DFT results

formula  space group  system  method  result
tetragonal zircon BiVO4  I41/amd  -0.8% biaxial strain in the (001) plane  r2SCAN  E_strained − E_unstrained 1.134 meV per atom; direction-averaged in-plane stress σip (positive for tension) -1.626 GPa
GeSi₃  P3m1  +1.2% biaxial strain in the (0001) plane  mBEEF  E_strained − E_unstrained 4.204 meV per atom; direction-averaged in-plane stress σip (positive for tension) 2.780 GPa
dipotassium ditelluride  Pbam  -2.4% biaxial strain in the (001) plane  r2SCAN  E_strained − E_unstrained 4.637 meV per atom; direction-averaged in-plane stress σip (positive for tension) -0.892 GPa
HfSnPtSe₆  R3  +1.2% biaxial strain in the (0001) plane  PET-OMat-S+D3(BJ) (machine-learned potential)  E_strained − E_unstrained 2.276 meV per atom; direction-averaged in-plane stress σip (positive for tension) 1.260 GPa
Sc₂InGaO₆  P-3m1  -2% uniaxial strain along [0001]  SG4  E_strained − E_unstrained 3.713 meV per atom; applied uniaxial stress (σ > 0 for tension) -4.602 GPa
rutile tin(IV) oxide  -  +3.6% biaxial strain in the (110) plane  r2SCAN  E_strained − E_unstrained 48.11 meV per atom; direction-averaged in-plane stress σip (positive for tension) 16.38 GPa
K₂HgSnSe₄  I-42m  +1.5% biaxial strain in the (001) plane  SG4  E_strained − E_unstrained 1.608 meV per atom; direction-averaged in-plane stress σip (positive for tension) 0.634 GPa
BN  F-43m  +0.75% shear strain between [110] and [001]  r2SCAN  E_strained − E_unstrained 0.483 meV per atom; shear stress σs 3.506 GPa
Sc₆As₂PSe₃  C2/m  +1.2% uniaxial strain along [100]  PET-OMat-S (machine-learned potential)  E_strained − E_unstrained 1.212 meV per atom; applied uniaxial stress (σ > 0 for tension) 1.578 GPa
Sc2ZrPdPt2  C2/c  +2% biaxial strain in the (001) plane  SevenNet-0 (machine-learned potential)  E_strained − E_unstrained 6.678 meV per atom; direction-averaged in-plane stress σip (positive for tension) 2.691 GPa
scheelite yttrium orthoniobate  -  -0.75% uniaxial strain along [001]  PBEsol  E_strained − E_unstrained 0.408 meV per atom; applied uniaxial stress (σ > 0 for tension) -1.444 GPa
Hg₂Zn₂Se₃Te  Cm  -2.4% biaxial strain in the (001) plane  PET-MAD-S 1.6 (machine-learned potential)  E_strained − E_unstrained 6.790 meV per atom; direction-averaged in-plane stress σip (positive for tension) -1.651 GPa
Cs2Li3At5  C2/m  +3.6% biaxial strain in the (100) plane, other dimensions held  r2SCAN  E_strained − E_unstrained 7.247 meV per atom; direction-averaged in-plane stress σip (positive for tension) 0.691 GPa
Ba₂TcH₇  Cm  +4.5% shear strain between [001] and [010]  r2SCAN  E_strained − E_unstrained 0.819 meV per atom; shear stress σs 0.408 GPa
BAl₂N₃  Cc  +1% biaxial strain in the (100) plane  PET-MAD-S 1.6 (machine-learned potential)  E_strained − E_unstrained 3.081 meV per atom; direction-averaged in-plane stress σip (positive for tension) 5.539 GPa
Cd3Hg2Se5  R3m  +0.5% biaxial strain in the (10-10) plane  r2SCAN  E_strained − E_unstrained 0.308 meV per atom; direction-averaged in-plane stress σip (positive for tension) 0.336 GPa
Mg2GaPN4  Pmn21  +1.6% biaxial strain in the (001) plane, other dimensions held  PBEsol  E_strained − E_unstrained 6.765 meV per atom; direction-averaged in-plane stress σip (positive for tension) 5.922 GPa
Al₂BAs₃  I-4m2  -0.75% biaxial strain in the (001) plane  r2SCAN  E_strained − E_unstrained 1.091 meV per atom; direction-averaged in-plane stress σip (positive for tension) -1.186 GPa
CuAgHgSnS₄  I-4  +2.25% biaxial strain in the (001) plane, other dimensions held  PET-MAD-S 1.6 (machine-learned potential)  E_strained − E_unstrained 9.076 meV per atom; direction-averaged in-plane stress σip (positive for tension) 2.690 GPa
rock-salt aluminium nitride  -  -0.5% biaxial strain in the (111) plane  vdW-DF-C09  E_strained − E_unstrained 0.899 meV per atom; direction-averaged in-plane stress σip (positive for tension) -3.470 GPa
HfZr₄Se₁₀  P-3m1  +2% uniaxial strain along [11-20]  r2SCAN+rVV10  E_strained − E_unstrained 3.438 meV per atom; applied uniaxial stress (σ > 0 for tension) 2.128 GPa
MgAgAs-type TiPtGe  -  +1% uniaxial strain along [111]  PET-MAD-S 1.6+D3(BJ) (machine-learned potential)  E_strained − E_unstrained 1.120 meV per atom; applied uniaxial stress (σ > 0 for tension) 2.051 GPa
KLa₂NbO₆  C2/m  +1.5% biaxial strain in the (010) plane  r2SCAN+D3(BJ)  E_strained − E_unstrained 4.480 meV per atom; direction-averaged in-plane stress σip (positive for tension) 2.976 GPa
Zn₂Hg₄Se₅Te  P3m1  +3% biaxial strain in the (10-10) plane  HISS  E_strained − E_unstrained 13.60 meV per atom; direction-averaged in-plane stress σip (positive for tension) 2.410 GPa
HgZn4Te5  I-4m2  +2.4% shear strain between [100] and [001]  PBEsol  E_strained − E_unstrained 1.519 meV per atom; shear stress σs 0.697 GPa
B2 PdIn  -  +1.6% uniaxial strain along [110], other dimensions held  SevenNet-l3i5 (machine-learned potential)  E_strained − E_unstrained 1.909 meV per atom; applied uniaxial stress (σ > 0 for tension) 2.063 GPa
8H-SiC  P63mc  +3% uniaxial strain along [1-100], other dimensions held  GFN1-xTB (tight binding)  E_strained − E_unstrained 12.17 meV per atom; applied uniaxial stress (σ > 0 for tension) 11.29 GPa
GeSi8C  R3m  +1% biaxial strain in the (10-10) plane  HSE06  E_strained − E_unstrained 2.524 meV per atom; direction-averaged in-plane stress σip (positive for tension) 2.217 GPa
In₃AlP₂As₂  P3m1  -3% uniaxial strain along [1-100]  r2SCAN  E_strained − E_unstrained 6.648 meV per atom; applied uniaxial stress (σ > 0 for tension) -2.730 GPa
zinc-blende SiGe  -  +1.5% biaxial strain in the (111) plane  GFN1-xTB (tight binding)  E_strained − E_unstrained 4.900 meV per atom; direction-averaged in-plane stress σip (positive for tension) 2.214 GPa
alpha-stannous sulfide  Pnma  +1.5% biaxial strain in the (001) plane  LDA  E_strained − E_unstrained 1.866 meV per atom; direction-averaged in-plane stress σip (positive for tension) 0.847 GPa
Mg₃HgTe₄  P-43m  +1.5% uniaxial strain along [001]  PET-OMat-S (machine-learned potential)  E_strained − E_unstrained 0.522 meV per atom; applied uniaxial stress (σ > 0 for tension) 0.311 GPa